Computed values

When a (11-20) slab of Nb4CNS2 in P-3m1 (slab thickness = 6.6 Å) is calculated with PBE, the density of states within about 0.2 eV of the Fermi energy is 0.612 states/eV per atom. When a (110) slab of ordered W0.8Mo0.2 in C2/m (slab thickness = 4.2 Å) is calculated with optB88-vdW, the density of states within about 0.2 eV of the Fermi energy is 1.029 states/eV per atom. We ran PBEsol on MoVN2 in P-3m1 and found that its density of states within about 0.2 eV of the Fermi energy is 0.468 states/eV per atom and its average vF is 4.999 10⁵ m/s. When RhRu in C2 is calculated with LDA, the density of states within about 0.2 eV of the Fermi energy is 0.933 states/eV per atom. When a (010) slab of Mo3TiCN in Imm2 (slab thickness = 8.5 Å) is calculated with PBEsol, the density of states within about 0.2 eV of the Fermi energy is 0.701 states/eV per atom. When hcp Y in P63/mmc is calculated with WC, the density of states within about 0.2 eV of the Fermi energy is 1.942 states/eV per atom and the average vF is 2.592 10⁵ m/s. When a (100) slab of NiPdGe2 in Pmn2_1 (slab thickness = 7.0 Å) is calculated with PBEsol, the density of states within about 0.2 eV of the Fermi energy is 0.462 states/eV per atom. When a (110) slab of NiFe2 in Cmme (slab thickness = 4.6 Å) is calculated with PBEsol, the density of states within about 0.2 eV of the Fermi energy is 1.185 states/eV per atom and the maximum atom-resolved spin moment is 2.735 μ_B. When a 2D sheet of VHfS4 in P2/m (N = 4 layers) is calculated with LDA, the density of states within about 0.2 eV of the Fermi energy is 0.591 states/eV per atom, the spin polarization near the Fermi level is 49.02 % and the maximum atom-resolved spin moment is 0.663 μ_B. We ran vdW-DF on a (110) slab of NiCo2Fe3 in P4/mmm (slab thickness = 8.0 Å) and found that its density of states within about 0.2 eV of the Fermi energy is 0.702 states/eV per atom, its spin polarization near the Fermi level is -57.59 % and its maximum atom-resolved spin moment is 2.898 μ_B. When a (110) slab of eta-Sn4Au in Ccce (slab thickness = 8.7 Å) is calculated with PBEsol (remark: doubtful), the density of states within about 0.2 eV of the Fermi energy is 0.475 states/eV per atom. We ran PBE on the (100) surface of ZrCoH3 in Cmcm (5.3 Å film) and found that its density of states within about 0.2 eV of the Fermi energy is 0.430 states/eV per atom, its spin polarization near the Fermi level is 12.11 % and its maximum atom-resolved spin moment is 0.996 μ_B. When a (010) slab of ordered NbAs0.5P0.5 in Imm2 (slab thickness = 8.5 Å) is calculated with PBE, the density of states within about 0.2 eV of the Fermi energy is 0.697 states/eV per atom. We ran PW91 on a (111) slab of Ir3Nb in Pm-3m (slab thickness = 4.5 Å) and found that its density of states within about 0.2 eV of the Fermi energy is 1.209 states/eV per atom. When CoRh in R-3m is calculated with PBE, the density of states within about 0.2 eV of the Fermi energy is 1.476 states/eV per atom, the average vF is 3.454 10⁵ m/s, the spin polarization near the Fermi level is -31.55 % and the maximum atom-resolved spin moment is 1.906 μ_B. When a (010) slab of ordered WGe0.5Si1.5 in Amm2 (slab thickness = 4.6 Å) is calculated with rSCAN (remark: doubtful), the density of states within about 0.2 eV of the Fermi energy is 0.700 states/eV per atom. We ran optB88-vdW on a (111)-cut slab of CoSi2 (thickness ≈ 9 Å) and found that its density of states within about 0.2 eV of the Fermi energy is 0.532 states/eV per atom. We ran RPBE on a (110) slab of NiIrSi2 in Pmm2 (slab thickness = 4.5 Å) and found that its density of states within about 0.2 eV of the Fermi energy is 0.546 states/eV per atom. When a (110) slab of NiCoSi2 in Pmc2_1 (slab thickness = 8.2 Å) is calculated with r²SCAN, the density of states within about 0.2 eV of the Fermi energy is 0.382 states/eV per atom. When a (111) slab of isoferroplatinum (FePt3) (slab thickness = 4.5 Å) is calculated with r²SCAN (remark: not the ground state), the density of states within about 0.2 eV of the Fermi energy is 0.888 states/eV per atom, the spin polarization near the Fermi level is -31.34 % and the maximum atom-resolved spin moment is 3.497 μ_B. When the (110) surface of Ag in Fm-3m (4.2 Å film) is calculated with PBE (remark: doubtful), the density of states within about 0.2 eV of the Fermi energy is 0.314 states/eV per atom. We ran PBE on the (10-10) surface of TiAl in P-3m1 (5.1 Å film) and found that its density of states within about 0.2 eV of the Fermi energy is 1.270 states/eV per atom. When a (11-20) slab of SnInAu2Sb2 in R3m (slab thickness = 9.7 Å) is calculated with PBE (remark: doubtful), the density of states within about 0.2 eV of the Fermi energy is 0.490 states/eV per atom. When the (010) surface of Ta2AsP in Imm2 (10.2 Å film) is calculated with RPBE, the density of states within about 0.2 eV of the Fermi energy is 0.512 states/eV per atom. We ran PBE on a (0001) slab of Al3Cu2 in P-3m1 (slab thickness = 20.2 Å) and found that its density of states within about 0.2 eV of the Fermi energy is 0.314 states/eV per atom. We ran LDA on a (110) slab of ordered Hf0.5Ti0.5N in P4/mmm (slab thickness = 6.6 Å) and found that its density of states within about 0.2 eV of the Fermi energy is 0.400 states/eV per atom. We ran RPBE on the (100) surface of FeB-type TiSi in Pnma (16.3 Å film) and found that its density of states within about 0.2 eV of the Fermi energy is 0.510 states/eV per atom. When a (001) slab of IrGe in Pnma (slab thickness = 6.3 Å) is calculated with PBEsol (remark: doubtful: the average over energy may be far from the value at the Fermi level itself, and can even change the other way), the density of states within about 0.2 eV of the Fermi energy is 0.444 states/eV per atom. When the (0001) surface of VAlBi in P3112 (4.8 Å film) is calculated with vdW-DF-cx, the density of states within about 0.2 eV of the Fermi energy is 0.741 states/eV per atom, the spin polarization near the Fermi level is 8.66 % and the maximum atom-resolved spin moment is 0.110 μ_B. When tetragonal Fe2As in P4/nmm is calculated with PBEsol, the density of states within about 0.2 eV of the Fermi energy is 0.952 states/eV per atom, the spin polarization near the Fermi level is -71.39 % and the maximum atom-resolved spin moment is 2.495 μ_B. In experiments on it, the ordered moment is 1.28 μB (Cu2Sb type, for Fe, site M(I)). We ran PBE on a (001) slab of fcc La (slab thickness = 5.1 Å) and found that its density of states within about 0.2 eV of the Fermi energy is 2.537 states/eV per atom. We ran PBEsol on a (100) slab of Zr5C2N3 in C2/m (slab thickness = 7.3 Å) and found that its density of states within about 0.2 eV of the Fermi energy is 0.275 states/eV per atom.